clean W(110), reaction [C4H9S]* + Zr(NMe2)4 → NMe2* + [C4H9S]Zr(NMe2)3 (Zr(NMe2)4 = tetrakis(dimethylamido)zirconium) at a full inhibitor layer of butanethiol (bound by BuSH → C4H9S* + ½ H2; 6.1 per nm²), less one molecule per cell,, 1.48 nm² periodic slab, gas held at 10 Pa / transition-state theory on r2SCAN+rVV10 (remark: not checked against measurements; from a constrained structure, not a true saddle; the final products' energy is unknown; the reference layer relaxed to a lower form; with estimated vibrations) / log10 of the net rate per site in s⁻¹, ignoring competing reactions (150 °C): -58.0 / log10 of the net rate per site in s⁻¹, ignoring competing reactions (250 °C): -48.3 / log10 of the net rate per site in s⁻¹, ignoring competing reactions (350 °C): -41.6
clean Mo(110), reaction CoCp2 → Co(C5H5)* + C5H5* (CoCp2 = bis(cyclopentadienyl)cobalt), 1.12 nm² periodic slab, gas held at 10 Pa / transition-state theory on optB88-vdW//r2SCAN+rVV10 (remark: r2SCAN+rVV10 missed its lab check on sticking probabilities; crowded by its periodic images; from a constrained structure, not a true saddle; the adsorbed molecule has a nearly broken bond; with estimated vibrations) / log10 of the net rate per site in s⁻¹, ignoring competing reactions (150 °C): 0.0 / log10 of the net rate per site in s⁻¹, ignoring competing reactions (250 °C): 2.5 / log10 of the net rate per site in s⁻¹, ignoring competing reactions (350 °C): 3.9 / log10 of the net rate per site in s⁻¹, ignoring competing reactions (450 °C): 4.1
a-HfO2 (F coverage: 6.7 nm⁻²), reaction MoO2Cl2 → MoO2Cl* + Cl* at a full inhibitor layer of (dimethylamino)trimethylsilane (bound by SiMe3(NMe2) + F* → C2H6N* + SiC3H9F; 2.5 per nm²), less one molecule per cell,, 1.19 nm² periodic slab, gas held at 10 Pa / transition-state theory on optB88-vdW//r2SCAN+rVV10 (remark: not checked against measurements; one patch of a glass that a learned potential made; the product can fall back, so it assumes a further step that takes 1 s; the slab has a lower form; with estimated vibrations) / log10 of the net rate per site in s⁻¹, ignoring competing reactions (250 °C): -5.7 / log10 of the net rate per site in s⁻¹, ignoring competing reactions (400 °C): -7.3 / log10 of the net rate per site in s⁻¹, ignoring competing reactions (550 °C): -8.4
bare TiN(100) slab, reaction [C5H7O2]* + Mo(cht)(CO)3 → [C5H7O2]Mo(cht)(CO)2* + CO (Mo(cht)(CO)3 = tricarbonyl(cycloheptatriene)molybdenum) at a full inhibitor layer of acetylacetone (enol) (bound by Hacac → C5H7O2* + ½ H2; 3.4 per nm²), less one molecule per cell,, 1.78 nm² periodic slab, gas held at 10 Pa / transition-state theory on rev-vdW-DF2//r2SCAN+rVV10 (remark: not checked against measurements; a spectator ligand has slipped on or left its metal; with estimated vibrations) / log10 of the net rate per site in s⁻¹, ignoring competing reactions (150 °C): -20.2 / log10 of the net rate per site in s⁻¹, ignoring competing reactions (250 °C): -17.0 / log10 of the net rate per site in s⁻¹, ignoring competing reactions (350 °C): -14.8
clean Cu(111), reaction [C6H6N]* + AlEt3 → Et* + [C6H6N]AlEt2 (AlEt3 = triethylaluminium) at a full inhibitor layer of aniline (bound by aniline → C6H6N* + ½ H2; 5.4 per nm²), less one molecule per cell,, 1.48 nm² periodic slab, gas held at 10 Pa / transition-state theory on optB88-vdW//r2SCAN+rVV10 (remark: not checked against measurements; a lower path may exist; from a constrained structure, not a true saddle; the final products' energy is unknown; with estimated vibrations) / log10 of the net rate per site in s⁻¹, ignoring competing reactions (150 °C): -23.1 / log10 of the net rate per site in s⁻¹, ignoring competing reactions (250 °C): -19.0 / log10 of the net rate per site in s⁻¹, ignoring competing reactions (350 °C): -16.2
bare TaN(100) (cubic, distorted), reaction C2H3O2* + H2 → AcOH + H* at a full inhibitor layer of acetic acid (bound by AcOH → C2H3O2* + ½ H2; 5.2 per nm²), 1.54 nm² periodic slab, gas held at 10 Pa / transition-state theory on optB88-vdW//r2SCAN+rVV10 (remark: r2SCAN+rVV10 missed its lab check on layers' densities and losses; a structure isn't fully relaxed; the ideal slab's distortion is peculiar to this cell; the top comes before the co-reactant splits) / log10 of the net rate per site in s⁻¹, ignoring competing reactions (150 °C): -26.2 / log10 of the net rate per site in s⁻¹, ignoring competing reactions (250 °C): -19.6 / log10 of the net rate per site in s⁻¹, ignoring competing reactions (350 °C): -15.2 / log10 of the net rate per site in s⁻¹, ignoring competing reactions (450 °C): -12.1
amorphous Al2O3 surface with an OH density of 7.2 nm⁻², reaction O-[C3H9Si]* + InCp → O-In* + [C3H9Si]C5H5 (InCp = (cyclopentadienyl)indium) at a full inhibitor layer of (dimethylamino)trimethylsilane (bound by SiMe3(NMe2) + H* → SiC3H9* + C2H7N; 2.7 per nm²), 1.11 nm² periodic slab, gas held at 10 Pa / transition-state theory on HSE06-D3(BJ)//r2SCAN+rVV10 (remark: not checked against measurements; an unconfirmed saddle; one patch of a glass that a learned potential made; the slab has a lower form; with estimated vibrations) / log10 of the net rate per site in s⁻¹, ignoring competing reactions (150 °C): -22.6 / log10 of the net rate per site in s⁻¹, ignoring competing reactions (250 °C): -18.2 / log10 of the net rate per site in s⁻¹, ignoring competing reactions (350 °C): -15.2
a-MoO3 with 4.1 OH/nm² (Mo native oxide model), reaction O-H* + Ru(tmm)(CO)3 → O-Ru(CO)3(tmm·H)* (Ru(tmm)(CO)3 = tricarbonyl(trimethylenemethane)ruthenium) at a full inhibitor layer of bis(dimethylamino)dimethylsilane (bound by SiMe2(NMe2)2 + H* → SiC4H12N* + C2H7N; 2.0 per nm²), 1.46 nm² periodic slab, gas held at 10 Pa / transition-state theory on optB88-vdW//r2SCAN+rVV10 (remark: not checked against measurements; a structure isn't fully relaxed; from a constrained structure, not a true saddle; one patch of a glass that a learned potential made; the product can fall back, so it assumes a further step that takes 1 s; with estimated vibrations) / log10 of the net rate per site in s⁻¹, ignoring competing reactions (150 °C): -11.4 / log10 of the net rate per site in s⁻¹, ignoring competing reactions (250 °C): -11.7 / log10 of the net rate per site in s⁻¹, ignoring competing reactions (350 °C): -12.0
2×1 reconstruction of the Si0.5Ge0.5 (100) surface terminated with one hydrogen per dimerized atom, reaction Si-H* + Si3H8 → Si-SiH(SiH3)2* + H2, 1.22 nm² periodic slab, gas held at 10 Pa / transition-state theory on ωB97M-V//r2SCAN+rVV10 (remark: r2SCAN+rVV10 missed its lab check on sticking probabilities; one random arrangement of the alloy; with estimated vibrations) / log10 of the net rate per site in s⁻¹, ignoring competing reactions (150 °C): -22.8 / log10 of the net rate per site in s⁻¹, ignoring competing reactions (250 °C): -18.4 / log10 of the net rate per site in s⁻¹, ignoring competing reactions (350 °C): -15.4 / log10 of the net rate per site in s⁻¹, ignoring competing reactions (450 °C): -13.2
bare Ru(0001), reaction Ru(tmm)(CO)3 → Ru(tmm)(CO)2* + CO* (Ru(tmm)(CO)3 = tricarbonyl(trimethylenemethane)ruthenium) at a full inhibitor layer of benzenethiol (bound by PhSH → C6H5S* + ½ H2; 1.9 per nm²), less one molecule per cell,, 1.57 nm² cell, gas at 10 Pa / transition-state theory on optB88-vdW//r2SCAN+rVV10 (remark: not checked against measurements; an unconfirmed saddle; the inhibitors move aside, over an unknown barrier; the product can fall back, so it assumes a further step that takes 1 s; with estimated vibrations) / log10 of the net rate per site in s⁻¹, ignoring competing reactions (150 °C): 3.9 / log10 of the net rate per site in s⁻¹, ignoring competing reactions (250 °C): 3.3 / log10 of the net rate per site in s⁻¹, ignoring competing reactions (350 °C): 2.8
amorphous WO3 with 4.1 OH per nm² (a model of tungsten's native oxide), reaction O-H* + Ru(EtCp)(dmpd) → O-Ru(dmpd)* + EtCpH (Ru(EtCp)(dmpd) = (2,4-dimethylpentadienyl)(ethylcyclopentadienyl)ruthenium), 1.46 nm² cell, gas at 10 Pa / transition-state theory on HSE06-D3(BJ)//r2SCAN+rVV10 (remark: r2SCAN+rVV10 missed its lab check on sticking probabilities; one patch of a glass that a learned potential made) / log10 of the net rate per site in s⁻¹, ignoring competing reactions (150 °C): 0.2 / log10 of the net rate per site in s⁻¹, ignoring competing reactions (250 °C): 0.5 / log10 of the net rate per site in s⁻¹, ignoring competing reactions (350 °C): 0.3 / log10 of the net rate per site in s⁻¹, ignoring competing reactions (450 °C): 0.1
(101)-oriented α-cristobalite SiO2 capped with 4.9 OCH3 per nm² of surface, reaction Ru(tmm)(CO)3 → Ru(tmm)(CO)2* + CO (Ru(tmm)(CO)3 = tricarbonyl(trimethylenemethane)ruthenium), 1.63 nm² periodic slab, gas held at 10 Pa / transition-state theory on HSE06-D3(BJ)//r2SCAN+rVV10 (remark: r2SCAN+rVV10 missed its lab check on sticking probabilities) / log10 of the net rate per site in s⁻¹, ignoring competing reactions (150 °C): -17.2 / log10 of the net rate per site in s⁻¹, ignoring competing reactions (250 °C): -13.9 / log10 of the net rate per site in s⁻¹, ignoring competing reactions (350 °C): -11.7 / log10 of the net rate per site in s⁻¹, ignoring competing reactions (450 °C): -10.0